DFT (r2SCAN) predicts that FeCo4Ni3 (space group Pm) has a mean density of states in a window of roughly ±0.4 eV centred on EF of 0.909 states/eV per atom, a spin polarization P close to the Fermi level of -69.41 % and a maximum local spin moment of 2.913 μ_B.
DFT (r2SCAN) gives PtAu3 (space group I4/mmm) a volume of 16.9 Å³ per atom.
r²SCAN+SOC gives Ir at the vanadium position in D022 vanadium trialuminide (space group I4/mmm) (1 out of 9) a mean density of states in a window of roughly ±0.4 eV centred on EF of 0.272 states/eV per atom.
r²SCAN+SOC gives Cd substituting for Sc (15-fold site) in Sc5Si3 (space group P63/mcm) (1 in 20) a mean density of states in a window of roughly ±0.4 eV centred on EF of 0.588 states/eV per atom.
HSE06+D3 gives a sheet of Hf2TiS4Se2 (space group C2/m) (1L nanosheet) a calculated smallest direct gap of 1.129 eV.
DFT (LDA) predicts that HgZn2S3 (space group P3m1) has a Debye characteristic temperature from elastic data of 247.3 K.
DFT (PBEsol) gives the (10-10) surface of RbAgF2 (space group R-3m) (3.5 Å film) an average nearest-neighbor distance of 2.138 Å, a slab thickness between the outermost nuclei of 5.322 Å and a minimum interatomic distance of 2.005 Å.
vdW-DF-C09 predicts that a (100)-oriented surface of V3Ru5 (space group Pbam) (13.0 Å thin film) has a vacuum work function of 3.99 eV.
DFT (PBEsol) predicts that N at the Se position (6-fold site) in Ti3Se4 (space group P63/m) (1 out of 16) (remark: doubtful: the average over energy may be far from the value at the Fermi level itself, and can even change the other way) has a mean density of states in a window of roughly ±0.4 eV centred on EF of 0.568 states/eV per atom.
DFT (r2SCAN) gives a (0001)-oriented surface of CoAl3 (space group P63/mmc) (11.2 Å thin film) an average nearest-neighbor distance of 2.424 Å, a slab thickness between the outermost nuclei of 9.944 Å and a minimum interatomic distance of 2.376 Å.
DFT (PBEsol) gives a (010)-oriented surface of Cs2AgCuO4 (space group Amm2) (10.4 Å thin film) an ionization potential of 3.63 eV.
optB86b-vdW predicts that neutral interstitial Ir in IrGe4 (space group C2/c) (cell size N_atoms = 30) (remark: doubtful: the cells may differ in a second way, such as a distortion that only some of them made, so their differences needn't come from the stated change) has a mean density of states in a window of roughly ±0.4 eV centred on EF of 0.254 states/eV per atom.
DFT (r2SCAN) gives Sr at the K position in RbKAlF5 (space group Pmmm) (1 out of 4) an a-axis length of 3.725 Å, a unit-cell parameter b of 5.812 Å, a unit-cell parameter c of 6.411 Å, an average distance from the dopant site to its 10 nearest neighbors of 2.710 Å and a relative change in volume per atom of 1.994 %.
DFT (r2SCAN) gives a neutral V-on-Pt antisite (site 5 of 5) in TaVPt14 (space group P4/mmm) (32-atom cell) (remark: doubtful) a total spin magnetic moment of the cell of 2.302 μ_B.
HSE12s predicts that a (10-10)-oriented surface of Y3Sb2S (space group P-3m1) (14.4 Å thin film) has a calculated band gap of 0.00 eV.
DFT (PBEsol) predicts that YIr3Al2 (space group P6/mmm) has a mean density of states in a window of roughly ±0.4 eV centred on EF of 0.613 states/eV per atom, a polycrystalline shear modulus in the Voigt-Reuss-Hill approximation of 99.66 GPa, an E_Hill of 254.6 GPa, an elastic constant C11 of 329.0 GPa, an elastic constant C12 of 105.2 GPa and an elastic constant C13 of 129.4 GPa.